First-principles data

Within PBEsol, Ti7WO16 (P1) (remark: doubtful: the cell and its end members may not have kept one structure) is found to have a TiO₂–WO₂ mixing energy (P21/c endmembers as reference) of -7.391 meV atom⁻¹.